compound  symmetry  system  method  result
Y<sub>3</sub>GaO (yttrium gallium oxide)  Cmcm  -  r²SCAN  plasma frequency anisotropy ω<sub>p</sub>,mid/ω<sub>p</sub>,max along the principal axes 0.43; fraction of incident solar radiation absorbed by a flat surface 50 %; T<sub>vis</sub> (daylight, 200 nm thick film) 0.00 %; plasmonic figure of merit −ε′/ε″ at 555 nm 0.00; reflectivity R(λ = 555 nm) 48 %; polarization contrast in reflectance at 555 nm 5 points
ordered Cd<sub>0.5</sub>Zn<sub>0.5</sub>Te<sub>0.5</sub>Se<sub>0.5</sub>  R3m  (11-20) surface plane  r²SCAN+rVV10  surface energy per unit area 0.45 J/m2
LiV<sub>2</sub>N<sub>3</sub> (lithium vanadium nitride)  Cmcm  -  r²SCAN  B<sub>0</sub> 118 GPa
ordered Hg<sub>0.8</sub>Cd<sub>0.2</sub>Se  I-4m2  (001) surface plane  r²SCAN  surface energy per unit area 0.15 J/m2